Task: estimate the RPBE on rescaled r²SCAN geometries result for cleavage through a sheet of Ru on Cu sites in the (100) plane of Cu (space group Fm-3m) (3.92 Ru per nm² or 1 per 4 primitive cells of the plane, neutral cell, cut between atomic planes 1.79 Å apart) (remark: not checked against measurements; may be of another magnetic state).
Answer: relaxed work of separation W_sep (both surfaces combined) 2.89 J m⁻²